{"formula": "clean TiN(100) surface", "case": "reaction SiMe2(tBu)(NMe2) → SiMe2(tBu)* + NMe2* (SiMe2(tBu)(NMe2) = (tert-butyl)(dimethylamino)dimethylsilane), A = 1.16 nm² per cell", "xc": "RPBE//r2SCAN+rVV10", "remark": "r2SCAN+rVV10 missed its lab check on barriers", "E_a from the adsorbed state [eV]": 1.76, "apparent activation energy relative to the separated reactants [eV]": 2.57}